Simulation summary

compound  symmetry  method  result
C7H15NO3  P21  r²SCAN+rVV10  elastic stiffness C44 4.3 GPa; elastic stiffness C55 13.1 GPa; elastic stiffness C66 6.1 GPa; elastic stiffness C15 0.8 GPa; elastic stiffness C25 1.2 GPa; elastic stiffness C35 -10.1 GPa
Ti6PdAs2  P-62m  r²SCAN  elastic stiffness C11 250 GPa; elastic stiffness C12 106 GPa; elastic stiffness C13 104 GPa; elastic stiffness C33 196 GPa; elastic stiffness C44 89.5 GPa
NbMoAl6  P4/mmm  r²SCAN  elastic stiffness C11 255 GPa; elastic stiffness C12 113 GPa; elastic stiffness C13 62.5 GPa; elastic stiffness C33 292 GPa; elastic stiffness C44 115 GPa; elastic stiffness C66 147 GPa
BaYGa3O7  Cmm2  r²SCAN  elastic stiffness C11 212 GPa; elastic stiffness C12 66.8 GPa; elastic stiffness C13 71.4 GPa; elastic stiffness C22 166 GPa; elastic stiffness C23 54.3 GPa; elastic stiffness C33 173 GPa
LaSc2Au3  P4/mmm  r²SCAN  elastic stiffness C11 121 GPa; elastic stiffness C12 88.8 GPa; elastic stiffness C13 77.0 GPa; elastic stiffness C33 154 GPa; elastic stiffness C44 33.0 GPa; elastic stiffness C66 47.5 GPa
LaMgCo2Ge2  P4mm  r²SCAN  elastic stiffness C11 166 GPa; elastic stiffness C12 28.6 GPa; elastic stiffness C13 54.1 GPa; elastic stiffness C33 104 GPa; elastic stiffness C44 30.0 GPa; elastic stiffness C66 49.3 GPa
Ca3In2Ge4  C2/m  r²SCAN  elastic stiffness C11 67.2 GPa; elastic stiffness C12 47.0 GPa; elastic stiffness C13 28.9 GPa; elastic stiffness C22 108 GPa; elastic stiffness C23 19.7 GPa; elastic stiffness C33 97.1 GPa
RhTeCl  C2/m  r²SCAN+rVV10  elastic stiffness C11 41.6 GPa; elastic stiffness C12 15.7 GPa; elastic stiffness C13 32.0 GPa; elastic stiffness C22 106 GPa; elastic stiffness C23 38.8 GPa; elastic stiffness C33 79.7 GPa
BaPt2P3  P21/c  r²SCAN  elastic stiffness C11 163 GPa; elastic stiffness C12 66.3 GPa; elastic stiffness C13 101 GPa; elastic stiffness C22 225 GPa; elastic stiffness C23 45.5 GPa; elastic stiffness C33 107 GPa
Y5ScAu6  Immm  r²SCAN  elastic stiffness C44 29.6 GPa; elastic stiffness C55 29.9 GPa; elastic stiffness C66 31.1 GPa
CaGeSiO5  C2/c  r²SCAN  elastic stiffness C44 33.3 GPa; elastic stiffness C55 104 GPa; elastic stiffness C66 79.7 GPa; elastic stiffness C15 45.9 GPa; elastic stiffness C25 9.6 GPa; elastic stiffness C35 -11.6 GPa
barium cadmium diphosphate  P-1  r²SCAN  elastic stiffness C24 -3.3 GPa; elastic stiffness C25 8.5 GPa; elastic stiffness C26 -4.7 GPa; elastic stiffness C34 -4.8 GPa; elastic stiffness C35 -12.8 GPa; elastic stiffness C36 -5.2 GPa
MnC10O2N8H8  P-1  r²SCAN+rVV10  elastic stiffness C44 11.0 GPa; elastic stiffness C55 9.0 GPa; elastic stiffness C66 7.7 GPa; elastic stiffness C14 2.6 GPa; elastic stiffness C15 1.2 GPa; elastic stiffness C16 -6.3 GPa
Ag2In4Ga  C2/m  r²SCAN  elastic stiffness C11 77.3 GPa; elastic stiffness C12 41.6 GPa; elastic stiffness C13 46.4 GPa; elastic stiffness C22 71.9 GPa; elastic stiffness C23 42.6 GPa; elastic stiffness C33 92.6 GPa
BaLa2BeO5  P21/c  r²SCAN  elastic stiffness C44 47.2 GPa; elastic stiffness C55 64.1 GPa; elastic stiffness C66 70.9 GPa; elastic stiffness C15 -1.2 GPa; elastic stiffness C25 3.6 GPa; elastic stiffness C35 3.8 GPa
Ti6RuZn5  Cmmm  r²SCAN  elastic stiffness C44 104 GPa; elastic stiffness C55 101 GPa; elastic stiffness C66 31.7 GPa
La2GeSb  Cmcm  r²SCAN+rVV10  elastic stiffness C11 119 GPa; elastic stiffness C12 29.1 GPa; elastic stiffness C13 61.0 GPa; elastic stiffness C22 100 GPa; elastic stiffness C23 20.3 GPa; elastic stiffness C33 99.7 GPa
Sr2(SO3)(SO4)  Cm  r²SCAN  elastic stiffness C11 60.1 GPa; elastic stiffness C12 18.9 GPa; elastic stiffness C13 18.3 GPa; elastic stiffness C22 87.2 GPa; elastic stiffness C23 32.2 GPa; elastic stiffness C33 70.1 GPa
KPrPdO3  C2/m  r²SCAN  elastic stiffness C46 2.7 GPa
Y3Fe2Ge4  C2/m  r²SCAN  elastic stiffness C11 127 GPa; elastic stiffness C12 82.6 GPa; elastic stiffness C13 39.0 GPa; elastic stiffness C22 166 GPa; elastic stiffness C23 43.3 GPa; elastic stiffness C33 196 GPa
YMgZn2  P63/mmc  r²SCAN  elastic stiffness C11 126 GPa; elastic stiffness C12 34.3 GPa; elastic stiffness C13 29.6 GPa; elastic stiffness C33 147 GPa; elastic stiffness C44 41.1 GPa
RbBaPS4  Pnma  r²SCAN+rVV10  elastic stiffness C44 14.6 GPa; elastic stiffness C55 14.6 GPa; elastic stiffness C66 7.0 GPa
PbFCl-type lanthanum fluoroselenide  P4/nmm  r²SCAN  elastic stiffness C11 143 GPa; elastic stiffness C12 63.6 GPa; elastic stiffness C13 66.9 GPa; elastic stiffness C33 116 GPa; elastic stiffness C44 44.5 GPa; elastic stiffness C66 54.4 GPa
zinkosite (anhydrous zinc sulfate)  -  r²SCAN  elastic stiffness C44 28.4 GPa; elastic stiffness C55 46.7 GPa; elastic stiffness C66 38.8 GPa